First-principles data

Compound  Space group  Case  Functional  Remark  Result  lab value
monoclinic Ca3WO6  C2/m  +3% strain along the [100] axis, no transverse cell relaxation  r2SCAN meta-GGA  -  mean distance to the nearest neighbour 2.047 Å; shortest distance from O to its first shell of neighbours 1.931 Å; longest distance from O to its first shell of neighbours 1.932 Å  -
monoclinic Sn3GeO8  C2/m  -  MVS  -  calculated band gap 2.15 eV  -
rhombohedral ZnSc2O  R3m  -  DFT-LDA  -  density of states within about 0.2 eV of the Fermi level 0.786 states/eV per atom; mean Fermi velocity 2.292 10⁵ m/s  -
tetragonal HfNb2Mo  P4/mmm  -  HSE06 hybrid DFT  -  volume 18.3 Å³/atom  -
full-Heusler CrFe2Ga  -  -  r2SCAN meta-GGA  -  largest spin moment on one atom 2.551 μB  -
tetragonal Cd2ZnSeTe2  I-4m2  -  DFT (PBEsol)  -  mean electron mass 0.06 m_e  -
La2MnO4  I4/mmm  -  PBEsol+DMFT  not the ground state  largest lasting moment of a d shell in the paramagnet 4.746 μB; largest instantaneous moment of a d shell 4.773 μB  -
LaAlSe2  Pmn21  -  HSE06 hybrid DFT  -  calculated band gap 1.65 eV  -
monoclinic Ga2AlB2Sb5  Cm  -  MS-PBEl  doubtful: the gap is so narrow that the bands may be inverted  mean electron mass 0.30 m_e  -
trigonal KCdTlCl6  P312  -  evGW@r2SCAN  -  calculated smallest direct gap 5.727 eV  -
LaAsO4  I41/a  -  HSE06 hybrid DFT  -  calculated band gap 6.28 eV  -
tetragonal ScAl2Si  I-4m2  -  TPSS  -  volume 16.3 Å³/atom  -
2H-SnS2  P-3m1  -1% uniaxial strain along [1-100]  DD-PBE0  -  calculated band gap 2.19 eV  unstrained SnS2 (hexagonal, P-3m1): band gap 2.3 eV
cubic SrCaAuSb  F-43m  under uniaxial strain of +0.75% in the [100] direction  DFT (PBEsol)  -  lowest optical phonon at the zone centre (negative if imaginary) 41.90 cm⁻¹  -
rhombohedral LuZnPO  R-3m  -  MACE-MPA-0 (machine-learned potential)  -  volume 16.0 Å³/atom  -
orthorhombic BaPtGe3  Fmm2  -  vdW-DF-cx  -  density of states within about 0.4 eV of the Fermi level 0.339 states/eV per atom  -
rhombohedral Ag3SbO4  R3c  -  DFT-LDA  doubtful  calculated band gap 0.00 eV  -
orthorhombic TaPd5  Cmmm  +1.6% equibiaxial strain in (010)  DFT (PBEsol)  -  lowest optical phonon at the zone centre (negative if imaginary) 100.2 cm⁻¹  -
monoclinic RbCs2K2F5  C2/m  -  r2SCAN meta-GGA  -  static permittivity 7.5  -
HfSn2S4Se2  Cm  +2.4% biaxial strain in the (001) plane  PBEsol0  -  calculated band gap 1.70 eV  -
tetragonal BaAuSi2Ge  I4mm  -  DFT-LDA  -  density of states within about 0.2 eV of the Fermi level 0.231 states/eV per atom  -
L12 TaCo3  Pm-3m  -  r2SCAN+rVV10  -  density of states within about 0.4 eV of the Fermi level 0.829 states/eV per atom  -
orthorhombic Al2Sn2SeS3  Fmm2  -  HSE06 hybrid DFT  -  calculated band gap 0.00 eV  -
trigonal Sn2Bi2Te5  P-3m1  -  DFT-LDA  -  hole mass (harmonic mean over directions) 0.157 m_e; shear modulus (Hill average) 27.59 GPa; Young's modulus (Hill average) 68.01 GPa; elastic constant C11 85.02 GPa; elastic constant C12 20.11 GPa  -